formula, symmetry, case, functional, remark, result
H-terminated Ge(111) (one H per top Ge) with 1.6 O per nm² adsorbed, -, "reaction O(g) → O(surface), A = 1.25 nm² per surface cell", r2SCAN+rVV10, this method missed its lab check on metals, mean differential reaction energy over the range from zero to this coverage -5.39 eV
hexagonal GaN, -, "Be–Mn complex (Be_Ga–Mn_Ga), charge -1, spin 2, about Cs symmetry, nucleus: Be with 4 N at 1.82 to 1.83 Å, part of the defect, 3.13 Å from the atom with the most spin", DFT-HSE06, -, isotropic part of the beryllium-9 hyperfine coupling tensor -0.87 MHz; ⁹Be dipolar HFC constant A_dip (A∥ = A_iso + 2A_dip) -0.35 MHz; e²qQ/h (⁹Be) 0.11 MHz; spin density integrated over the atom's Voronoi cell 0.012 electrons; net s-electron spin within the atom's projector augmented-wave sphere 0.002 electrons; integrated p spin density inside the atomic PAW sphere 0.007 electrons
wurtzite InN, -, "In-site B (B_In), +1 charge state with 1 unpaired electron, B relaxed away from the lattice site, without free-carrier scattering, orientationally averaged", PBEsol (partly with r2SCAN force constants) + T-matrix and Boltzmann transport, "the same calculation in r2SCAN missed its lab check on dopants that give free carriers; the defect's scattering is probably a little low; leaves out scattering by the defect's spin or reorientation; from a small supercell, whose images affect the defect strongly; the host's gap nearly or wholly closes in this functional; sensitive to a small gap between the defect's levels", defect concentration for a 10% reduction in lattice thermal conductivity at 300 K 3e+18 cm^-3; defect concentration for a 50% reduction in lattice thermal conductivity at 300 K 4.6e+19 cm^-3
gaseous NiCl2(OMe2), -, name: dichloro(dimethyl ether)nickel, G0W0@ωB97X-D3(BJ)//ωB97X-D3(BJ), not checked against measurements, "ionization energy of occupied level 19, counted from the highest, degenerate levels grouped 14.0 eV; ionization energy of occupied level 20, counted from the highest, degenerate levels grouped 14.6 eV; ionization energy of occupied level 21, counted from the highest, degenerate levels grouped 14.8 eV; ionization energy of occupied level 22, counted from the highest, degenerate levels grouped 14.9 eV; ionization energy of occupied level 23, counted from the highest, degenerate levels grouped 15.0 eV; ionization energy of occupied level 24, counted from the highest, degenerate levels grouped 15.1 eV"
a-In–Ga–Zn–O with cation ratio In:Ga:Zn = 2:3:1, -, "O atom (of a hydroxyl; neighbours In at 2.09 Å (which has 6 O), Ga at 2.15 Å (5 O), In at 2.29 Å (6 O); H at 0.978 Å; 0.98 Å from the defect) at interstitial H (charge +1; as a hydroxyl; nearest metals Ga at 2.5 Å, In at 2.6 Å, Ga at 2.7 Å, In at 2.9 Å and Ga at 2.9 Å)", LAK ΔSCF on r2SCAN geometries, "a learned potential made the glass; without the cell's charged background, about 0.2 eV higher per unit of positive charge", XPS chemical shift ΔEb of the O 1s level relative to its mean in the defect-free film 1.61 eV
TiN, Fm-3m, "ordered alloy with V substituting for 1 of 8 Ti atoms, neutral Ti7VN8 cell of symmetry Fm-3m, in tension along [100], other stresses relaxed", DFT-r2SCAN, -, total magnetic moment of the 16-atom cell at a tensile strain of 12.5% 1.32 μB; total magnetic moment of the 16-atom cell at a tensile strain of 15% 1.41 μB; total magnetic moment of the 16-atom cell at a tensile strain of 17.5% 1.53 μB; total magnetic moment of the 16-atom cell at a tensile strain of 20% 1.65 μB
cubic Sc2O3, Ia-3, "Mg–Zr complex (Mg_Sc–Zr_Sc), energetically preferred configuration in each charge state", DD-r2SCAN, not checked against measurements, "P_min (q = 0), lowest principal value of the elastic dipole tensor Pij (P > 0 for expansion) -0.7 eV; intermediate eigenvalue of the elastic dipole tensor in charge state 0 (positive for lattice expansion) -0.5 eV; elastic dipole tensor, max. principal value (q = 0, > 0 for expansion) 0.6 eV"
beta-Ga2O3, -, "O-site As (As_O), Wyckoff position 4i, 3-fold coordinated by Ga, average bond length 1.87 Å", DFT-r2SCAN, this charge state isn't settled, Bader charge of the As atom in charge state +7 2.87 e